First-principles data

With r2SCAN+rVV10, we obtain for the reaction Si-Si + H2O → Si-OH + H-Si of one molecule with one Si-Si bond in glassy SiO_x at x = 1.75 (Si40O70 structural model) (at one 2.29 Å bond picked for a low transition state and as typical, with the attacked Si bonded to 3 O and 1 Si, and the leaving Si to 3 O and 1 Si at angles of 100°, 109° and 120° to the bond) (remark: the glass is a bond-switching model) a zero-point correction to the energy of the molecule beside the bond before it reacts (relative to the free gas and the empty glass) of 0.13 eV and a zero-point correction to the reaction energy (from the free gas and the empty glass) of 0.10 eV. With rev-vdW-DF2, we obtain for the reaction Ru(C2H5)* + H* → Ru* + C2H6* on Ru(10-15) (remark: this method puts whole depositions too far uphill) a reaction energy (each species adsorbed separately) of 0.50 eV. With LAK on r2SCAN geometries, we obtain for an In atom (bonded to 5 O at 2.13 to 2.22 Å) in amorphous In-Ga-Zn-O (In:Ga:Zn = 2:1:1) (defect-free, quenched sample 7) (remark: such values missed their lab check, which had only other elements; a learned potential made the glass) a quadrupole coupling C_Q of ¹¹⁵In of 267 MHz. With r2SCAN-D4//ωB97X-D3(BJ), we obtain for the gas-phase dissociation Mo(CO)(CNMe) → Mo(CNMe) + CO (CNMe: methyl isocyanide) (remark: not checked against measurements; a ground state's spin is unsure) a bond dissociation energy at 0 K of 1.72 eV. Calculations on the etch step (*O)2SiF2 + PF5(g) → (*O)SiF3 + *OPF4 (PF5 breaking the Si-O back bond) on α-quartz SiO2(0001) with 9.7 geminal silanols per nm² (1.44 nm² cell) with r2SCAN+rVV10 yield a zero-point correction to the activation barrier (from the adsorbed state) of 0.02 eV, a zero-point correction to the transition-state energy (relative to the separated reactants) of 0.03 eV, a zero-point correction to the adsorption energy before reaction of 0.02 eV and a zero-point correction to the reaction energy (from the separated reactants to the product) of 0.04 eV. Calculations on the gas-phase ion-pair formation e⁻ + Hdmae → NMe2⁻ + CH2CH2OH⁺ (rearranged) + e⁻ (parent molecule: 2-dimethylaminoethanol) with ωB97M-V//ωB97X-D3(BJ) (remark: not checked against measurements) yield a thermochemical threshold energy at 0 K of 9.21 eV. With hybrid DFT (HSE06), we obtain for O-vacancy defect near the interface between Si4O5N2 and Si(001) (0.3 Å into the amorphous Si4O5N2 from interface 1, at a site bonded to 2 Si) (remark: one site in one model; shallow levels aren't counted) a stable charge across the gap of Si of 0.00 e. With transition-state theory on RPBE//r2SCAN+rVV10, we obtain for the reaction Be (adatom) + In (top layer) → Be (top layer) + In (adatom) (an adatom's exchange into the top layer) on clean InN(10-10) surface (1.61 nm² cell) (remark: not checked against measurements; a carrier lies partly on the slab's underside) a log10 of the rate constant of crossing the barrier in s⁻¹ (400 °C) of 7.0, a log10 of the rate constant of crossing the barrier in s⁻¹ (550 °C) of 8.1 and a log10 of the rate constant of crossing the barrier in s⁻¹ (700 °C) of 8.9. Calculations on a free-standing (111) film of 5 cation layers cut from polar orthorhombic (Pca21) HfO2 (polar axis c, with 3 H2O taken up on each face per 45 Å² cell) with r2SCAN+rVV10 (remark: not checked against measurements) yield a mean bond length of OH bound to 2 cations (at the polarization's positive face) of 2.14 Å, a mean Bader charge of OH bound to 2 cations (at the polarization's positive face) of -0.69 e, a mean bond length of OH bound to 3 cations (at the polarization's positive face) of 2.32 Å, a mean Bader charge of OH bound to 3 cations (at the polarization's positive face) of -0.71 e, a mean bond length of H2O bound to 1 cation (at the polarization's positive face) of 2.32 Å and a mean Bader charge of H2O bound to 1 cation (at the polarization's positive face) of -0.01 e. Calculations on the reaction [C2H5O]* + Ru(EtCp)2 → EtCp* + [C2H5O]Ru(EtCp) (Ru(EtCp)2 = bis(ethylcyclopentadienyl)ruthenium) at a full inhibitor layer of ethanol (bound by EtOH + OH* → C2H5O* + H2O; 5.4 per nm²) on amorphous Al2O3 with 7.2 OH per nm² (1.11 nm² cell, gas at 10 Pa) with transition-state theory on ωB97M-V//r2SCAN+rVV10 (remark: not checked against measurements; from a constrained structure, not a true saddle; one patch of a glass that a learned potential made; the final products' energy is unknown; the slab has a lower form; with estimated vibrations) yield a log10 of the net rate per site in s⁻¹, ignoring competing reactions (150 °C) of -51.7, a log10 of the net rate per site in s⁻¹, ignoring competing reactions (250 °C) of -42.3 and a log10 of the net rate per site in s⁻¹, ignoring competing reactions (350 °C) of -35.9. With RPBE//rev-vdW-DF2, we obtain for the reaction Pt(CO)2* → Pt(CO)* + CO* on Si-terminated PtSi(011) (axes b < a < c) an activation barrier from the adsorbed reactant of 0.75 eV. Calculations on planar-constrained hexagonal h-AlN with 16.7% of the cations replaced by Be and 16.7% by Hf (stress-free, one quasi-random Al32Be8Hf8N48 cell) with HSE06 on r2SCAN+rVV10 geometries (remark: not checked against measurements) yield an energy relative to the wurtzite phase of 159.6 meV per formula unit. Calculations on the etch step (*Ge)(*Si)GeCl2 + HCl(g) → (*Si)GeCl3 + *GeH (HCl breaking the Ge-Ge back bond; once the site has reacted with 1 Cl2) on Cl/Si0.5Ge0.5(100)-(2×1) at a coverage of one Cl on each dimer atom (at the Ge that starts bonded to Cl at 2.18, Cl at 2.27, Si at 2.44 and Ge at 2.52 Å, whose 2.52 Å bond breaks, 1.22 nm² cell) with rev-vdW-DF2//r2SCAN+rVV10 (remark: not checked against measurements; includes the strain of a crowded layer; one random arrangement of the alloy) yield an adsorption energy before reaction (negative if bound) of -0.16 eV and a reaction energy (from the separated reactants to the product) of -0.18 eV. Calculations on gaseous AlMe3(PH3) (name: trimethyl(phosphine)aluminium) with binary-encounter-Bethe (BEB) theory on Hartree-Fock orbitals with an ωB97M-V threshold (remark: not checked against measurements) yield an electron-impact ionization rate coefficient (Maxwellian electrons, kT = 2 eV) of 5.8e-16 m³/s, an electron-impact ionization rate coefficient (Maxwellian electrons, kT = 3 eV) of 4.3e-15 m³/s, an electron-impact ionization rate coefficient (Maxwellian electrons, kT = 5 eV) of 2.7e-14 m³/s and an electron-impact ionization rate coefficient (Maxwellian electrons, kT = 10 eV) of 1.3e-13 m³/s. Calculations on tetragonal (P42/nmc) Hf0.5Zr0.5O2 with Ga on 6.25% of the cation sites and compensating vacancies on 1.56% of the O sites (clamped to the polar phase's (111) plane at -1% biaxial strain, in its own lowest orientation, one quasi-random Hf15Zr15Ga2O63 cell) with DFT-LDA (remark: not checked against measurements; the tetragonal cell is distorted, and is tetragonal only on average) yield a shortest edge of the pseudocubic cell of 5.012 Å, a middle edge of the pseudocubic cell of 5.026 Å and a longest edge of the pseudocubic cell of 5.102 Å. Calculations on the point defect Br_Si in silicon with DD-RSH-CAM (remark: a charge may not be stable) yield a highest stable charge of 2 e. Calculations on a Zn atom (bonded to 4 O; 3.93 Å from the defect) at an O vacancy holding two H (charge +2; as one H on metal and a hydroxyl; the missing O was bonded to 4 In; nearest metals In at 1.9 Å, In at 2.2 Å, In at 2.3 Å, In at 2.3 Å and Zn at 3.5 Å) in amorphous In-Zn oxide (In:Zn = 1:1) with DFT (r2SCAN) (remark: such values missed their lab check; a learned potential made the glass) yield a quadrupole coupling C_Q of ⁶⁷Zn of 21.4 MHz and a field-gradient asymmetry η of 0.52. With DFT (PBEsol), we obtain for ditantalum nitride (P-3m1, trigonal) (remark: not checked against measurements) an electron-phonon coupling constant λ of 0.485, a transport electron-phonon coupling constant λ_tr (along a) of 0.530, a transport electron-phonon coupling constant λ_tr (along c) of 0.498 and a logarithmic average phonon energy ω_log of 21.4 meV. Calculations on a nearest-neighbor Vac_Al–H_i pair in aluminum nitride (charge -1, spin 1/2, about Cs symmetry, nucleus: Al with 4 N at 1.87 to 1.93 Å, 1.87 Å from the atom with the most spin, mean of 2 alike) with DD-PBE0 on HSE06 geometries yield a quadrupole coupling eQVzz/h of ²⁷Al of 6.37 MHz and a net spin on the atom (in its Voronoi cell) of -0.003 electrons. Calculations on NH3 on the Si-terminated C49-TiSi2(021) surface (a < c < b) with rev-vdW-DF2 yield a shortest bond from adsorbate N to surface Ti of 2.32 Å and a N-H bond length within the adsorbate of 1.03 Å. Calculations on the point defect Ni_i in gallium arsenide with DD-RSH-CAM (remark: a lower state may be missing; this method missed its lab check on levels) yield a zero phonon line (electron capture at charge +2) of 1.24 eV, a relaxation energy (electron capture at charge +2) of 0.01 eV, an emission peak if radiative (electron capture at charge +2) of 1.23 eV and an emission width at 300 K (electron capture at charge +2) of 0.05 eV. With ωB97M-V/C-PCM//B3LYP-D4, we obtain for the aqueous cleavage of the Si-C bond of Si(OH)3-CH2OH (a cluster model of a low-k film, as made or after a plasma) by water (3 further explicit waters, in pure water, associative path) (remark: this method missed its lab check; in ωB97M-V/SMD it lies below a neighboring minimum, so is no barrier from that side) a Gibbs energy of the first transition state relative to the separated reactants (Si-O forms and 2 H transfers, 25 °C) of 88.0 kJ/mol. Calculations on an O vacancy with added N near the interface of amorphous HfO2 on amorphous InGaZn4O7 (1.8 Å into the amorphous InGaZn4O7 from interface 1) with hybrid DFT (HSE06) (remark: one site in one model; a lower structure may be missing; includes a wider rearrangement of the stack; not checked against measurements) yield a passivation reaction energy (negative if exothermic) exchanging atoms with N2 molecules (Fermi level at mid-gap of amorphous InGaZn4O7) of 1.41 eV and a passivation reaction energy (negative if exothermic) from NH3, releasing 3/2 H2 (Fermi level at mid-gap of amorphous InGaZn4O7) of 2.52 eV. With DFT (r2SCAN), we obtain for an In atom (neighbours O at 2.01, 2.11, 2.17, 2.19 and 2.20 Å; nearest metal In at 3.13 Å; 2.55 Å from the defect) at interstitial H (charge +1; as a hydroxyl; nearest metals In at 2.5 Å, Zn at 2.6 Å, In at 2.6 Å, Zn at 2.7 Å and Ga at 2.9 Å) in low-density amorphous InGaZnO4 (5.53 g/cm³) (remark: not checked against measurements; a learned potential made the glass; includes a lasting rearrangement of the glass; without the cell's charged background, about 0.2 eV higher per unit of positive charge; with the core hole its sign may differ) an initial-state In 1s binding-energy shift (relative to its element's mean in the defect-free film) of 0.23 eV and an initial-state In 1s binding-energy shift (relative to the same atom without the defect) of -0.23 eV.